Within r2SCAN+rVV10, SrCa3Ni (No. 31) is found to have a mean Bader atomic volume of strontium of 31.7 Å³, a mean Bader atomic volume of calcium of 30.2 Å³ and a mean Bader atomic volume of nickel of 61.1 Å³.

C6H11NO (No. 15) was studied in r2SCAN+rVV10, where its mean Bader atomic volume of carbon equals 7.8 Å³, its mean Bader atomic volume of hydrogen equals 6.4 Å³, its mean Bader atomic volume of oxygen equals 17.2 Å³ and its mean Bader atomic volume of nitrogen equals 13.6 Å³.

Within DFT (r2SCAN), La3Ni2Au4 (C2/m) is found to have a mean Bader atomic volume of lanthanum of 21.7 Å³, a mean Bader atomic volume of nickel of 17.8 Å³ and a mean Bader atomic volume of gold of 26.3 Å³.

Within r2SCAN+rVV10, Sn4SiSe6 (No. 9) is found to have a mean Bader atomic volume of tin of 27.9 Å³, a mean Bader atomic volume of silicon of 8.2 Å³ and a mean Bader atomic volume of selenium of 35.0 Å³.

Ba2Sr3As3 (No. 193) was studied in r2SCAN+rVV10, where its mean Bader atomic volume of barium equals 27.8 Å³, its mean Bader atomic volume of strontium equals 24.4 Å³ and its mean Bader atomic volume of arsenic equals 45.0 Å³.

Sm3RuO7 (Amm2) was studied in DFT (r2SCAN), where its mean Bader atomic volume of samarium equals 15.2 Å³, its mean Bader atomic volume of ruthenium equals 9.8 Å³ and its mean Bader atomic volume of oxygen equals 13.3 Å³.

Within DFT (r2SCAN), CaZr2IrO8 (No. 65) is found to have a mean Bader atomic volume of calcium of 11.2 Å³, a mean Bader atomic volume of zirconium of 10.5 Å³, a mean Bader atomic volume of iridium of 10.6 Å³ and a mean Bader atomic volume of oxygen of 13.8 Å³.

Within DFT (r2SCAN), Mn2ZnC (No. 194) is found to have a mean Bader atomic volume of manganese of 10.3 Å³, a mean Bader atomic volume of zinc of 15.8 Å³ and a mean Bader atomic volume of carbon of 9.4 Å³.